Formula, Space group, Case, Method, Computed band gap E_g [eV], observed
BiSbSe2Te, "R-3m, No. 166", "two-dimensional crystal, 1 layer", LDA, 0.81, "bulk BiSbSe2Te (phase not stated): band gap = 0.3 eV (single crystal, approximate, bulk gap of topological insulator)"